Simulation summary

When F-43m GaAs(100) on Fm-3m RbF(100) is calculated with r²SCAN+rVV10, the W_sep is 0.54 J m⁻², the minimum atom–atom distance between film and substrate is 2.05 angstrom and the interfacial dipole is 2.64 eV.
We ran r²SCAN+rVV10 on the Pd (001)/WB (110) interface (remark: this method failed its lab check) and found that its W_sep is 4.02 J m⁻², its metal–substrate work of adhesion W_a (not exceeding 2σ_metal) is 4.02 J m⁻² and its θ_c is 24 deg.
We ran r²SCAN+rVV10 on the Ag (111)/B-terminated HfB2 (0001) interface and found that its W_sep is 2.86 J m⁻², its metal–substrate work of adhesion W_a (not exceeding 2σ_metal) is 2.48 J m⁻², its θ_c is 0 deg and its interfacial distance is 2.17 angstrom.
We ran r²SCAN+rVV10 on Pm-3m HoMg(100) on P-1 CaGe2O5(010) (remark: this method failed a lab check: work of separation) and found that its W_sep is 4.04 J m⁻².